DFT results

crystal & system & functional & remark & vertical ionization energy [eV] & ionization energy (adiabatic, cation rearranged) [eV] & VEA [eV] & adiabatic electron affinity [eV] & vertical electron detachment energy of the anion [eV] \\
\hline
gaseous P(tBu) & name: (tert-butyl)phosphorus & B2GP-PLYP-D3(BJ)//ωB97X-D3(BJ) & not checked against measurements & 8.64 & 7.17 & 0.65 & 0.76 & 0.76 \\